Simulation summary

We ran DFT (PBEsol) on Ga4NP2As (space group Pmm2) and found that its calculated band-gap energy is 0.18 eV.